Simulation summary

Task: estimate the r2SCAN meta-GGA result for Ba3Sn2 (space group P43212) (+0.5% uniaxial strain along [001]).
Answer: a 6.657 Å, length of lattice vector c 18.15 Å, mass per unit volume 5.362 g cm⁻³, average distance from each atom to its closest neighbor 3.336 Å, shortest Ba–X distance (X in the first shell) 3.533 Å and maximum first-shell Ba–neighbour separation r_max 4.658 Å

Q: What does DFT (PBEsol) give for orthorhombic barium strontium hafnium oxide BaSrHf2O6 (space group Cmmm, No. 65)?
A: The conduction-band effective mass is 0.48 m₀.

Task: estimate the rev-vdW-DF2 result for orthorhombic NbWCN (space group Pmm2, No. 25) (-4.5% biaxial strain parallel to (010)).
Answer: volume per atom 10.1 Å^3/atom

Task: estimate the DFT (PBEsol) result for tetragonal lanthanum iron aluminum oxide La3FeAl2O9 (space group P4/mmm, No. 123) (+2% biaxial strain parallel to (110)).
Answer: electronic DOS in a window of about ±0.4 eV centered on the Fermi energy 0.184 states/eV per atom, spin polarisation of the electronic states near the Fermi level -54.90 %, ΔE vs. the undeformed cell 10.49 meV atom⁻¹ and average in-plane stress (tensile positive) 7.854 GPa

Q: What does PET-OMAD-S (machine-learned potential) give for rhombohedral ZnInPS (space group R3m, No. 160)?
A: The lowest optical-branch frequency at the BZ center (negative for an imaginary mode) is 57.31 cm⁻¹.

Task: estimate the PET-OMAD-S (machine-learned potential) result for orthorhombic W2O3S3 (space group Cmm2, No. 35) (at 4 gigapascals).
Answer: volume per atom 19.2 Å^3/atom

Q: What does DFT (PBEsol) give for Ga3AlO6 (space group R-3)?
A: The volume per atom is 9.5 Å^3/atom.

Q: What does r2SCAN meta-GGA give for MgCd3Zn4O8 (space group Cm)?
A: The calculated band gap is 0.92 eV.

Q: What does r2SCAN meta-GGA give for monoclinic molybdenum diarsenide (space group C2/m, No. 12) (+5.4% [001]/[010] shear strain)?
A: The calculated band gap is 0.00 eV.
As measured, unstrained MoAs2 (C2/m) has a band gap of 0 eV (a metal, no gap).

Q: What does DFT (PBEsol) give for tetragonal barium titanium tin oxide Ba2TiSnO6 (space group P4/mmm, No. 123)?
A: The volume per atom is 13.3 Å^3/atom.

Task: estimate the PBE+D3(BJ) result for a sheet of Sb2Te3.
Answer: lowest optical-branch frequency at the BZ center (negative for an imaginary mode) 47.59 cm⁻¹

Task: estimate the PET-MAD-S 1.6 (machine-learned potential) result for monoclinic tantalum tungsten hafnium carbide Ta4WHf2C7 (space group Cm, No. 8).
Answer: volume per atom 11.3 Å^3/atom

Q: What does PET-OMat-S (machine-learned potential) give for orthorhombic PbSnSTe (space group Pmmn, No. 59) (-1.2% uniaxial strain parallel to [001])?
A: The ΔE vs. the undeformed cell is 0.419 meV atom⁻¹ and the uniaxial normal stress (compression negative) is -0.398 GPa.

Task: estimate the PBE+D3(BJ) result for hexagonal intermetallic Ag2Hg (space group P6/mmm, No. 191).
Answer: formation energy from the elements 0.09 eV/atom

Q: What does DFT (PBE) give for corundum-type In2O3 (space group R-3c)?
A: The mass per unit volume is 7.000 g cm⁻³, the average distance from each atom to its closest neighbor is 2.152 Å, the a is 5.566 Å, the length of lattice vector c is 14.73 Å and the minimum distance from In to any other atom is 2.152 Å.
In experiments on it, the density is 7.3115 g/cm³ (α, corundum) and a = 5.478, c = 14.51 Å (rhombohedral).

Q: What does SevenNet-l3i5 (machine-learned potential) give for monoclinic ScBN2 (space group C2/m, No. 12)?
A: The volume per atom is 9.6 Å^3/atom.

Q: What does r2SCAN meta-GGA give for KAsO2 (space group R-3m) (remark: without LO-TO splitting)?
A: The highest phonon wavenumber at q = 0 (without LO–TO splitting) is 446 cm⁻¹.

Task: estimate the DFT (PBEsol) result for orthorhombic magnesium tin antimonide Mg14SnSb (space group Amm2, No. 38) (-2.4% biaxial strain parallel to (001)).
Answer: a 9.839 Å, b-axis lattice constant 6.634 Å, length of lattice vector c 10.80 Å, mass per unit volume 2.735 g cm⁻³, average distance from each atom to its closest neighbor 3.066 Å and shortest Sn–X distance (X in the first shell) 3.071 Å

Q: What does PBE+D3(BJ) give for rhombohedral PbSnPSb (space group R3m, No. 160)?
A: The volume per atom is 35.9 Å^3/atom.

Task: estimate the HSE06 hybrid DFT result for a sheet of SnGe3S2Se2 (remark: doubtful).
Answer: electron affinity 3.22 eV

Task: estimate the DFT (PBE) result for rhombohedral bismuth ferrite (space group R3c, No. 161) (at 10 gigapascals).
Answer: magnetic moment per atom 0.00 μ_B/atom
As measured, BiFeO3 (perovskite) has a saturation moment per atom of 0.01 μB (in a saturating field, 5 K, weak ferromagnetism of canted antiferromagnet, epitaxial film, SQUID magnetometry).

Task: estimate the r2SCAN0 result for rutile-type vanadium(II) fluoride (+0.5% biaxial strain parallel to (001)).
Answer: calculated band gap 4.26 eV

Q: What does DFT (PBEsol) give for 4H-SiC (space group P63mc) (+1.6% biaxial strain in the (11-20) plane)?
A: The conduction-band effective mass is 0.35 m₀.
When unstrained SiC (4H, P63mc) is measured, the electron mass is 0.36 m_e (conductivity).

Task: estimate the mBJ result for rhombohedral scandium indium gallium oxide ScInGa2O6 (space group R3, No. 146).
Answer: calculated band gap 4.83 eV